DFT results

LiMgH3 [R3c], +1.5% shear strain between [11-20] and [1-100] by PBEsol -> lowest zone-centre optic mode frequency (negative when imaginary) 199.0 cm-1, direction-averaged optical dielectric constant 4.184, directionally averaged long-wavelength refractive index 2.046
trigonal Cd4HgZnS6 [#156], on the lattice of Cd4HgZnSe6 by r2SCAN -> lowest zone-centre optic mode frequency (negative when imaginary) 24.35 cm-1
orthorhombic BeZn4Se4Te [#44] by r2SCAN -> lowest zone-centre optic mode frequency (negative when imaginary) 48.88 cm-1, direction-averaged optical dielectric constant 6.566, directionally averaged long-wavelength refractive index 2.562
cubic MgRhPdZn [#216] by PBEsol -> lowest zone-centre optic mode frequency (negative when imaginary) 161.2 cm-1